Calculated properties

WAl (Pmma, no. 51)
functional: LDA
density of states within about 0.2 eV of the Fermi level: 0.474 states/eV per atom
mean Fermi velocity: 5.799 10⁵ m/s